Simulation summary

AlOF (amorphous), ligand transfer F* + B(CH3)3 → CH3* + BF(CH3)2, which hands CH3 to a top Al atom (originally bonded to 4 F and 2 O), 1.39 nm² cell by r2SCAN+rVV10 (remark: one site of one small amorphous model; the starting site has a lower form) -> zero-point energy contribution to the activation energy from the adsorbed state -0.02 eV, zero-point correction to the apparent activation barrier, measured from the separated reactants 0.00 eV, ZPE correction to the adsorption energy before reaction 0.01 eV, reaction ZPE change, ΔZPE_rxn (separated products minus separated reactants) 0.02 eV
amorphous In-Ga-Zn oxide (In:Ga:Zn = 10:1:1), O atom (neighbours Ga at 1.90 Å (which has 4 O), Zn at 2.03 Å (5 O), In at 2.20 Å (3 O), In at 2.29 Å (5 O); 4.51 Å from the defect) at an O vacancy holding one H (charge 0; as H on metal; the missing O was bonded to 3 In and 1 Ga; nearest metals Ga at 1.8 Å, In at 2.3 Å, In at 2.5 Å, In at 2.8 Å and In at 3.5 Å) by LAK on r2SCAN geometries (remark: a learned potential made the glass; it may ionize in a larger cell; this form is never the stable one in HSE06) -> integrated s spin density within the atom's PAW sphere 0.005 electrons, p-projected spin density integrated over the atomic PAW sphere 0.054 electrons
freestanding Hf0.5Zr0.5O2 membrane with (211) faces and 5 cation layers, derived from the antipolar orthorhombic Pbca polymorph, indexed on a 10.0 × 5.2 × 5.1 Å cell, Hf and Zr in alternate planes, with 4 × (O replaced by NH) on each face per 90 Å² cell by r2SCAN+rVV10 (remark: not checked against measurements; sensitive to the arrangement of H) -> effective coordination number in cation layer 1, counted from the surface with the higher vacuum level 5.8, effective coordination number in cation layer 2, counted from the surface with the higher vacuum level 6.9, effective coordination number in cation layer 3, counted from the surface with the higher vacuum level 6.8, effective coordination number in cation layer 4, counted from the surface with the higher vacuum level 6.9, effective coordination number in cation layer 5, counted from the surface with the higher vacuum level 5.7
copper dialuminide (No. 140), substitutional-interstitial Mn-F pair (Mn on the Cu site), θ phase structure, 96-site supercell, 4.24 Å apart, sharing no host neighbours, F beside 2 Al by RPBE on rescaled r2SCAN geometries (remark: not checked against measurements; the functionals find different magnetic states) -> binding energy E_b (positive values indicate an attractive interaction) -0.053 eV
gas-phase protonolysis Ti(N(CH3)2)4 + H2O2 → Ti(N(CH3)2)3(OOH) + HN(CH3)2 by transition-state theory with Eckart tunneling on ωB97M-V//ωB97X-D3(BJ) (remark: this method missed its lab check on rates; part of the path wasn't followed, so the barrier may be higher; overstated, as the saddle lies below the reactants) -> log10 of the reaction efficiency k/k_coll at 100 °C in the high-pressure limit -3.5, log10 of the reaction efficiency k/k_coll at 200 °C in the high-pressure limit -4.0, log10 of the reaction efficiency k/k_coll at 300 °C in the high-pressure limit -4.3, log10 of the reaction efficiency k/k_coll at 400 °C in the high-pressure limit -4.5
amorphous Ga2O3, Ga atom (neighbours O at 1.85, 1.88 and 1.88 Å; H at 1.66 Å; nearest metal Ga at 2.97 Å; 1.66 Å from the defect) at an O vacancy holding two H (charge 0; as two H on metals; the missing O was bonded to 3 Ga; nearest metals Ga at 1.8 Å, Ga at 1.9 Å, Ga at 2.0 Å, Ga at 2.8 Å and Ga at 3.2 Å) by r2SCAN ΔSCF (remark: not checked against measurements; a learned potential made the glass) -> Ga 2p binding energy relative to the average for gallium in the defect-free film 0.08 eV
hafnium dioxide (No. 29), defect pair of O-site C and the H interstitial (C_{O}–H_{i}), charge 0, spin 1/2, on the O site with 3 Hf at a mean 2.10 Å, about C1 symmetry, nucleus: O with 4 Hf at 2.14 to 2.28 Å and 1 H at 2.34 Å, 2.73 Å from the atom with the most spin by PBEsol on HSE06 geometries (remark: this charge is never the stable one; the electron may be partly the host's own) -> ¹⁷O A_iso -6.43 MHz, anisotropic ¹⁷O hyperfine coupling constant b (A∥ = a + 2b) -3.77 MHz, ¹⁷O NQCC -1.36 MHz, integrated spin magnetization in the atom's Voronoi volume 0.023 electrons
Si diffusion in bulk Rh by RPBE (remark: the same calculation in r2SCAN missed its lab check) -> energy barrier for migration of the pair formed by Si on a Rh site and a Rh vacancy 1.03 eV
o-HfO2 (Pca2_1) anion-doped with Se on 3.12% of the anion sublattice, stress-free, Hf32O62Se2 cell, single domain, axis 1 the long one and 3 along the polarization as counted from fluorite by DFT (LDA) (remark: not checked against measurements) -> elastic constant C11 401 GPa, elastic constant C22 360 GPa, elastic constant C33 354 GPa, elastic constant C23 134 GPa, elastic constant C13 130 GPa, elastic constant C12 188 GPa
SrO-terminated tetragonal SrTiO3(001), initially clean, with 5.0 HCl nm⁻² adsorbed, reaction HCl(g) → HCl(surface, split or whole), 1.21 nm² cell by rev-vdW-DF2//r2SCAN+rVV10 (remark: not checked against measurements; a rebuilt layer, which a real surface needn't reach) -> mean differential reaction energy over the range from zero to this coverage -2.02 eV, mean reaction energy between 2.5 nm⁻² and this coverage -1.79 eV
shorted capacitor of polar (Pca21) Hf0.5Zr0.5O2 (001) on Ti-ended TiN(111) and under Au(111), 8 cation planes thick, ordered alloy, rock-salt TiN and fcc Au strained to fit the film, abrupt single-domain model, polarization counted from cubic fluorite, at the top electrode by TASK on r2SCAN+rVV10 geometries (remark: the same calculation in r2SCAN+rVV10 missed its lab check; an electrode reconstructed; includes any change in the interface's bonding) -> electron barrier change ΔΦ_n upon polarization switching (away from the electrode minus toward it) -1.24 eV
Ag on Ti's site in amorphous Ti47N33O20, mean over sites by PBEsol on r2SCAN geometries (remark: not checked against measurements; a learned potential made the glass; some hops don't start from their lowest state; some hops differ from the host atom's; only 2 sites gave a value; sites were chosen for an easy hop of the host's atom) -> impurity–vacancy binding energy with a neighboring V_Ti (positive values mean attraction) -0.27 eV
one helium atom introduced into the amorphous WSi2 structure, in one cell, at the most stable site, with nearby atoms Si 2.41, Si 2.53, Si 2.55, Si 2.69, Si 2.70, Si 2.71, W 2.95, W 3.05, W 3.32, W 3.44, W 3.50 Å away, without zero-point energy by RPBE on rescaled r2SCAN geometries (remark: not checked against measurements; a most stable site has a host atom moved to another place, and a lower one may have been missed; a learned potential made the glass) -> solution energy at the most stable site per atom, from He gas 1.38 eV
otherwise bare InN(11-20), reaction CH3* → CH2* + H* (decomposition of an adsorbed fragment; the group's H moves to a surface N atom that is three or more bonds from its site, and its C atom bonds to a surface In atom that is two bonds from its site) at two bonded surface atoms (In-CH3 and N-H), 1.40 nm² cell by HSE06-D3(BJ)//r2SCAN+rVV10 (remark: not checked against measurements) -> reaction energy ΔE 0.81 eV
Cl-terminated Si(100)-(2×1) (one Cl per dimer atom), etch step (*Si)2(*SiCl)SiCl + HCl(g) → (*Si)(*SiCl)SiCl2 + *SiH (HCl breaking the Si-Si back bond; doped with As; As in place of a subsurface Si, two bonds from the site), 1.18 nm² cell by RPBE//r2SCAN+rVV10 (remark: not checked against measurements; a state is metallic, and so sensitive to the k-mesh) -> adsorption energy E_ads before reaction (negative = exothermic) 0.07 eV, reaction energy from separated reactants to product at the most favorable site found 0.98 eV
H transfer from adsorbed SiH3CH3 to the Si/Ti-terminated C54-TiSi2(131) surface (unit cell with a < b < c) to give SiH2CH3* and H* by harmonic transition-state theory on rev-vdW-DF2 (remark: this method missed its lab check on barriers) -> log10 of the forward rate constant in s⁻¹ at 200 °C 12.5, log10 of the forward rate constant in s⁻¹ at 300 °C 12.5, log10 of the forward rate constant in s⁻¹ at 400 °C 12.5, log10 of the backward rate constant in site⁻¹ s⁻¹ at 300 °C and unit coverages 7.3, log10 γ at 300 °C, γ = reaction probability per gas-surface collision 0.0